Simulation summary

[rev-vdW-DF2] Pt2S3Te (Pm): density of states within about 0.4 eV of the Fermi level = 0.258 states/eV per atom
[r2SCAN] CrRu5Al4(110) surface (P4/mmm), slab thickness = 4.2 Å (remark: doubtful): surface energy = 2.51 J/m2